Calculated properties

Ru2PtNiAl4 (space group Pmm2) was studied in DFT (LDA), where its density of states within about 0.4 eV of the Fermi level equals 0.295 states/eV per atom. Within DFT-PBEsol, the Cr_Co (q = 0) defect in Co₄Cr (space group C2/m) (in the cobalt-rich limit, using a cell of 30 atoms) (remark: doubtful: it relaxed to a cell whose proportions differ from the given one's by over 8%) is found to have a formation energy of -0.08 eV. Ru₄CuCo₂Pt (space group P4mm) was studied in DFT-PBEsol, where its density of states within about 0.4 eV of the Fermi level equals 1.251 states/eV per atom, its spin polarisation near the Fermi level equals -2.90 % and its largest spin moment on one atom equals 0.969 μB. Within SOGGA, the V_Ni (q = 0) defect (site 1 of 3) in Ni₅Ba₆O₁₅ (space group R32) (26 atoms per supercell) is found to have a net spin moment of the cell of 1.999 μB and a largest spin moment on one atom of 0.213 μB. Within DFT-r2SCAN, a neutral Co-on-Pt antisite (next to 4 Co, 1 Cu and 7 Pt) in CoPt3Cu2 (space group Pmm2) (36-atom cell) is found to have a mean outward shift of the defect site's first shell of neighbours of -0.063 Å and a largest shift of a host atom of 0.133 Å. Within DFT-HSE06, the Sb_Se defect in Zn₄S₃Se (space group P6₃mc) (1 out of 6) (remark: doubtful: it includes the strain energy of another functional's geometry) is found to have a substitution energy of 3.01 eV. CsKCa2Bi2 (space group P4mm) was studied in DFT-HSE06, where its bulk modulus equals 17 GPa. Rh₃VY₂ (space group R3̄m) was studied in PET-OMAD-S (machine-learned potential), where its volume equals 17.2 Å³ per atom. Within DFT (LDA), a sheet of Sn2S3Se (space group Cm) (1 layer) (remark: doubtful) is found to have an ionization potential of 6.63 eV. The Sc_Pt (q = 0) defect in ZnPt₂Sc (space group I4/mmm) (32 atoms per supercell) was studied in optB88-vdW, where its density of states within about 0.4 eV of the Fermi level equals 0.380 states/eV per atom. V₂RuBaO₈(101̄0) (space group P3̄m1) (d_slab = 9.5 Å) was studied in DFT-HSE06, where its ionization potential equals 5.95 eV. The (100) surface of BaSr3Sb2O (space group I4mm) (9.9 Å film) was studied in TASK, where its electron affinity equals 0.68 eV.